Simulation summary

When ordered WS₁.₂₅Se₀.₇₅ in P3m1 (-1% equibiaxial strain in (0001)) is calculated with PBE+D3(BJ), the directionally averaged hole effective mass (harmonic mean) is 0.930 m_e, the total energy per atom referenced to zero strain is 3.389 meV per atom and the average of the two in-plane principal stresses (tension taken as positive) is -2.853 GPa.